{"compound": "MgZrPt", "space_group": "P-62m", "method": "r2SCAN meta-GGA", "computed energy band gap [eV]": 0.00}